Calculated properties

DFT (r2SCAN) run on Ti-Au-Zn compound TiAuZn (space group P-62m) finished: Drude plasma frequency = 2.59 eV, rms electron group velocity at EF = 3.54 ×10⁵ m/s, ρλ = 28.8 ×10⁻¹⁶ Ω m², lowest plasma frequency ωp = 1.39 eV, Drude plasma energy (maximum over directions) = 4.03 eV, ρλ along the most favorable axis = 12.8 ×10⁻¹⁶ Ω m²
DFT (r2SCAN) run on L10 VRh finished: Drude plasma frequency = 7.07 eV, rms electron group velocity at EF = 4.93 ×10⁵ m/s, ρλ = 5.24 ×10⁻¹⁶ Ω m², lowest plasma frequency ωp = 7.04 eV, Drude plasma energy (maximum over directions) = 7.08 eV, ρλ along the most favorable axis = 5.04 ×10⁻¹⁶ Ω m²
DFT (r2SCAN) run on europium osmium oxide (Eu₃Os₂O₁₀) (space group C2/m) finished: Drude plasma frequency = 0.65 eV, rms electron group velocity at EF = 0.48 ×10⁵ m/s, ρλ = 63.8 ×10⁻¹⁶ Ω m², lowest plasma frequency ωp = 0.57 eV, Drude plasma energy (maximum over directions) = 0.69 eV, ρλ along the most favorable axis = 57.1 ×10⁻¹⁶ Ω m²
DFT (r2SCAN) run on U-Pt-In compound U₂Pt₂In (space group P4/mbm) finished: Drude plasma frequency = 2.03 eV, rms electron group velocity at EF = 1.88 ×10⁵ m/s, ρλ = 25.4 ×10⁻¹⁶ Ω m², lowest plasma frequency ωp = 1.97 eV, Drude plasma energy (maximum over directions) = 2.15 eV, ρλ along the most favorable axis = 21.7 ×10⁻¹⁶ Ω m²
r²SCAN+rVV10 run on Sr-Pd-Bi compound Sr₃PdBi₃ (space group C2/m) finished: Drude plasma frequency = 2.14 eV, rms electron group velocity at EF = 3.63 ×10⁵ m/s, ρλ = 42.1 ×10⁻¹⁶ Ω m², lowest plasma frequency ωp = 1.50 eV, Drude plasma energy (maximum over directions) = 2.52 eV, ρλ along the most favorable axis = 30.5 ×10⁻¹⁶ Ω m²
DFT (r2SCAN) run on magnesium nickel ruthenium carbide (MgNi₂RuC) (space group P4/mmm) finished: Drude plasma frequency = 1.47 eV, rms electron group velocity at EF = 3.11 ×10⁵ m/s, ρλ = 81.1 ×10⁻¹⁶ Ω m², lowest plasma frequency ωp = 1.31 eV, Drude plasma energy (maximum over directions) = 1.73 eV, ρλ along the most favorable axis = 60.1 ×10⁻¹⁶ Ω m²
r²SCAN+rVV10 run on AuTeSe₄ (space group C2/m) finished: Drude plasma frequency = 2.67 eV, rms electron group velocity at EF = 4.19 ×10⁵ m/s, ρλ = 30.4 ×10⁻¹⁶ Ω m², lowest plasma frequency ωp = 2.07 eV, Drude plasma energy (maximum over directions) = 3.07 eV, ρλ along the most favorable axis = 23.3 ×10⁻¹⁶ Ω m²
DFT (r2SCAN) run on Ca2MnRh4P3 (space group P-4m2) finished: Drude plasma frequency = 2.25 eV, rms electron group velocity at EF = 3.01 ×10⁵ m/s, ρλ = 32.1 ×10⁻¹⁶ Ω m², lowest plasma frequency ωp = 1.35 eV, Drude plasma energy (maximum over directions) = 2.58 eV, ρλ along the most favorable axis = 24.5 ×10⁻¹⁶ Ω m²
DFT (r2SCAN) run on lanthanum manganese iridium phosphide (La₂MnIr₄P₃) (space group P-4m2) finished: Drude plasma frequency = 1.58 eV, rms electron group velocity at EF = 1.84 ×10⁵ m/s, ρλ = 40.7 ×10⁻¹⁶ Ω m², lowest plasma frequency ωp = 1.54 eV, Drude plasma energy (maximum over directions) = 1.60 eV, ρλ along the most favorable axis = 40.6 ×10⁻¹⁶ Ω m²
DFT (r2SCAN) run on Ti2In (space group Cmcm) finished: Drude plasma frequency = 1.79 eV, rms electron group velocity at EF = 2.19 ×10⁵ m/s, ρλ = 37.5 ×10⁻¹⁶ Ω m², lowest plasma frequency ωp = 1.55 eV, Drude plasma energy (maximum over directions) = 2.10 eV, ρλ along the most favorable axis = 29.6 ×10⁻¹⁶ Ω m²
DFT (r2SCAN) run on SrIrPtGa2 (space group P4/nmm) finished: Drude plasma frequency = 4.29 eV, rms electron group velocity at EF = 5.23 ×10⁵ m/s, ρλ = 14.8 ×10⁻¹⁶ Ω m², lowest plasma frequency ωp = 3.45 eV, Drude plasma energy (maximum over directions) = 4.66 eV, ρλ along the most favorable axis = 12.3 ×10⁻¹⁶ Ω m²
DFT (r2SCAN) run on La2NSe (space group R-3m) finished: Drude plasma frequency = 3.49 eV, rms electron group velocity at EF = 4.85 ×10⁵ m/s, ρλ = 20.4 ×10⁻¹⁶ Ω m², lowest plasma frequency ωp = 2.67 eV, Drude plasma energy (maximum over directions) = 3.84 eV, ρλ along the most favorable axis = 17.2 ×10⁻¹⁶ Ω m²